Calculated properties

According to r2SCAN, monoclinic Ba3Ag4Al7 intermetallic (C2/m) has a bulk modulus of 39 GPa.
At the r2SCAN level, tetragonal LiCu2P2 (lithium copper phosphide) (I4/mmm) shows a bulk modulus of 100 GPa.